r2SCAN predicts that ScSi on Si(111) has an interfacial energy of 1.04 J/m^2. r2SCAN gives the InGaP2(001)/Al interface an interfacial energy of 0.280 J/m^2. r2SCAN predicts that the ZnTe(001)/Cd interface has an interfacial energy of 0.232 J/m^2. r2SCAN predicts that Pt2Ge on Ge(001) has an interfacial energy of -0.139 J/m^2. r2SCAN gives In on InAs(001) an interfacial energy of 0.427 J/m^2. r2SCAN gives the InAs(110)/Pb interface an interfacial energy of 0.504 J/m^2. r2SCAN gives Pb on InGaP2(110) an interfacial energy of 0.610 J/m^2. r2SCAN predicts that the SiGe(100)/VSi2 interface has an interfacial energy of 1.67 J/m^2. r2SCAN gives LaSi2 on InAlP2(110) an interfacial energy of 0.0597 J/m^2. r2SCAN gives Au on CdSe(000-1) an interfacial energy of 0.561 J/m^2. r2SCAN gives TiSi on Ge(110) an interfacial energy of 1.13 J/m^2. r2SCAN gives the GaAs(100)/Ni2Ge interface an interfacial energy of 1.22 J/m^2.